{"compound": "amorphous oxide with a metal composition of In:Ga:Zn = 4:2:3", "system": "Ga atom (bonded to 4 O; 2.31 Å from the defect) at interstitial H (charge -1; as a hydroxyl; nearest metals Ga at 2.3 Å, Zn at 2.5 Å, Zn at 2.5 Å, Zn at 2.5 Å and Ga at 2.6 Å)", "method": "r²SCAN", "remark": "such values missed their lab check; a learned potential made the glass; it may ionize in a larger cell; metals trap two of the electrons, and in HSE06 such forms are almost never as stable as charge +1", "quadrupole coupling C_Q of ⁷¹Ga [MHz]": 21.8, "field-gradient asymmetry η": 0.16}
{"compound": "low-density a-InGaZnO4 (ρ = 5.53 g/cm³)", "system": "Ga atom (bonded to 4 O; 3.27 Å from the defect) at an O vacancy holding two H (charge 0; as two H on metals; the missing O was bonded to 2 In and 1 Zn; nearest metals In at 2.0 Å, Zn at 2.1 Å, In at 2.1 Å, Zn at 3.6 Å and Zn at 3.6 Å)", "method": "HSE06 on r2SCAN geometries", "remark": "such values missed their lab check; a learned potential made the glass", "quadrupole coupling C_Q of ⁷¹Ga [MHz]": -21.9}
{"compound": "amorphous Ga2O3", "system": "Ga atom (bonded to 4 O at 1.81 to 1.90 Å), defect-free, quenched sample 3", "method": "r2SCAN with semicore states", "remark": "such values missed their lab check; a learned potential made the glass", "quadrupole coupling C_Q of ⁷¹Ga [MHz]": -23.2}
{"compound": "amorphous oxide with a metal composition of In:Ga:Zn = 1:1:2", "system": "Ga atom (bonded to 4 O at 1.85 to 1.92 Å), defect-free, quenched sample 3", "method": "HSE06 on r2SCAN geometries", "remark": "such values missed their lab check; a learned potential made the glass", "quadrupole coupling C_Q of ⁷¹Ga [MHz]": 18.0}
{"compound": "amorphous oxide with a metal composition of In:Ga:Zn = 1:3:6", "system": "Ga atom (with a share of the trapped electrons; neighbours O at 1.87, 1.91 and 1.96 Å; nearest metal In at 2.73 Å; 4.15 Å from the defect) at interstitial H (charge -1; as a hydroxyl; nearest metals Ga at 2.4 Å, Zn at 2.6 Å, In at 2.7 Å, In at 2.7 Å and Zn at 3.0 Å)", "method": "LAK on r2SCAN geometries", "remark": "such values missed their lab check; a learned potential made the glass; metals trap two of the electrons, and in HSE06 such forms are almost never as stable as charge +1", "quadrupole coupling C_Q of ⁷¹Ga [MHz]": 17.8, "field-gradient asymmetry η": 0.72}
{"compound": "amorphous oxide with a metal composition of In:Ga:Zn = 2:1:2", "system": "Ga atom (bonded to 4 O; to 5 O without the defect; 3.93 Å from the defect) at an O vacancy (charge 0; the missing O was bonded to 1 In and 2 Ga; nearest metals Ga at 1.2 Å, In at 1.9 Å, Ga at 2.1 Å, Ga at 3.3 Å and Zn at 3.4 Å)", "method": "r²SCAN", "remark": "such values missed their lab check; a learned potential made the glass; it may ionize in a larger cell", "quadrupole coupling C_Q of ⁷¹Ga [MHz]": 22.3, "field-gradient asymmetry η": 0.65}
{"compound": "amorphous In-Ga-Zn oxide (In:Ga:Zn = 2:1:1)", "system": "Ga atom (bonded to 4 O; 3.51 Å from the defect) at interstitial H (charge +1; as a hydroxyl; nearest metals Zn at 2.5 Å, In at 2.7 Å, In at 2.8 Å, In at 3.2 Å and In at 3.2 Å)", "method": "HSE06 on r2SCAN geometries", "remark": "such values missed their lab check; a learned potential made the glass", "quadrupole coupling C_Q of ⁷¹Ga [MHz]": 12.2}
{"compound": "amorphous Ga-Zn oxide (Ga:Zn = 5:1)", "system": "Ga atom (neighbours O at 1.84, 1.93, 2.10, 2.15 and 2.26 Å; H at 1.68 Å; nearest metal Ga at 2.93 Å; 1.68 Å from the defect) at interstitial H (charge -1; as H on metal; nearest metals Ga at 1.7 Å, Ga at 2.0 Å, Ga at 2.2 Å, Ga at 2.7 Å and Ga at 2.9 Å)", "method": "HSE06 on r2SCAN geometries", "remark": "such values missed their lab check; a learned potential made the glass; usually not the lowest form at this charge", "quadrupole coupling C_Q of ⁷¹Ga [MHz]": -30.6, "field-gradient asymmetry η": 0.68}
{"compound": "amorphous In-Ga oxide (In:Ga = 1:1)", "system": "Ga atom (bonded to 4 O at 1.79 to 1.93 Å), defect-free, quenched sample 2", "method": "LAK on r2SCAN geometries", "remark": "such values missed their lab check; a learned potential made the glass", "quadrupole coupling C_Q of ⁷¹Ga [MHz]": 21.9}
{"compound": "amorphous In-Ga-Zn oxide (In:Ga:Zn = 2:2:1)", "system": "Ga atom (bonded to 4 O; 3.39 Å from the defect) at interstitial H (charge -1; as H on metal; nearest metals In at 1.7 Å, In at 3.1 Å, In at 3.2 Å, Ga at 3.4 Å and Ga at 3.5 Å)", "method": "r²SCAN", "remark": "such values missed their lab check; a learned potential made the glass; usually not the lowest form at this charge; includes a lasting rearrangement of the glass; the sign means little, as η is near 1", "quadrupole coupling C_Q of ⁷¹Ga [MHz]": 18.2, "field-gradient asymmetry η": 0.94}
{"compound": "amorphous oxide with a metal composition of In:Ga:Zn = 1:3:2", "system": "Ga atom (bonded to 4 O; 2.47 Å from the defect) at an O vacancy holding one H (charge -1; as H on metal; the missing O was bonded to 1 In, 1 Ga and 1 Zn; nearest metals Zn at 1.8 Å, In at 2.3 Å, Ga at 2.8 Å, Zn at 3.2 Å and Ga at 3.5 Å)", "method": "r²SCAN", "remark": "such values missed their lab check; a learned potential made the glass; metals trap two of the electrons, and in HSE06 such forms are almost never as stable as charge +1; includes a lasting rearrangement of the glass", "quadrupole coupling C_Q of ⁷¹Ga [MHz]": 20.7, "field-gradient asymmetry η": 0.84}
{"compound": "amorphous oxide with a metal composition of In:Ga:Zn = 3:1:1", "system": "Ga atom (bonded to 4 O at 1.79 to 1.87 Å), defect-free, quenched sample 4", "method": "r²SCAN", "remark": "such values missed their lab check; a learned potential made the glass", "quadrupole coupling C_Q of ⁷¹Ga [MHz]": -17.8, "field-gradient asymmetry η": 0.73}
{"compound": "amorphous InGaO_x (In/Ga = 2/1)", "system": "Ga atom (bonded to 5 O; 3.15 Å from the defect) at an O vacancy (charge +2; the missing O was bonded to 3 In and 1 Ga; nearest metals In at 2.1 Å, Ga at 2.1 Å, In at 2.4 Å, In at 2.7 Å and Ga at 3.1 Å)", "method": "LAK on r2SCAN geometries", "remark": "such values missed their lab check; a learned potential made the glass", "quadrupole coupling C_Q of ⁷¹Ga [MHz]": -22.7}
{"compound": "amorphous In-Ga oxide (In:Ga = 1:2)", "system": "Ga atom (bonded to 5 O; 2.41 Å from the defect) at interstitial H (charge -1; as a hydroxyl; nearest metals Ga at 2.4 Å, In at 2.5 Å, In at 2.8 Å, Ga at 2.9 Å and Ga at 3.0 Å)", "method": "r²SCAN", "remark": "such values missed their lab check; a learned potential made the glass; it may ionize in a larger cell; metals trap two of the electrons, and in HSE06 such forms are almost never as stable as charge +1", "quadrupole coupling C_Q of ⁷¹Ga [MHz]": -21.1, "field-gradient asymmetry η": 0.68}
{"compound": "amorphous oxide with a metal composition of In:Ga:Zn = 1:2:1", "system": "Ga atom (bonded to 4 O; 3.03 Å from the defect) at interstitial H (charge -1; as H on metal; nearest metals Zn at 1.8 Å, In at 1.9 Å, Zn at 2.8 Å, Ga at 3.0 Å and Zn at 3.2 Å)", "method": "r²SCAN", "remark": "such values missed their lab check; a learned potential made the glass; usually not the lowest form at this charge; includes a lasting rearrangement of the glass", "quadrupole coupling C_Q of ⁷¹Ga [MHz]": 38.1, "field-gradient asymmetry η": 0.39}
{"compound": "amorphous oxide with a metal composition of In:Ga:Zn = 10:1:1", "system": "Ga atom (bonded to 4 O; 3.61 Å from the defect) at an O vacancy holding one H (charge -1; as H on metal; the missing O was bonded to 3 In; nearest metals In at 2.1 Å, In at 2.1 Å, In at 3.1 Å, In at 3.6 Å and Ga at 3.7 Å)", "method": "HSE06 on r2SCAN geometries", "remark": "such values missed their lab check; a learned potential made the glass; it may ionize in a larger cell; metals trap two of the electrons, and in HSE06 such forms are almost never as stable as charge +1; includes a lasting rearrangement of the glass", "quadrupole coupling C_Q of ⁷¹Ga [MHz]": -16.7}
{"compound": "amorphous oxide with a metal composition of In:Ga:Zn = 1:4:1", "system": "Ga atom (bonded to 5 O; 3.14 Å from the defect) at an O vacancy holding two H (charge 0; as two H on metals; the missing O was bonded to 3 Ga; nearest metals Ga at 1.8 Å, Ga at 2.0 Å, Ga at 2.4 Å, Ga at 2.8 Å and Zn at 3.2 Å)", "method": "HSE06 on r2SCAN geometries", "remark": "such values missed their lab check; a learned potential made the glass", "quadrupole coupling C_Q of ⁷¹Ga [MHz]": 5.6}